Simulation summary

optB88-vdW run on Sb3S2 (I4/mmm) finished: ΔEf = 0.05 eV per atom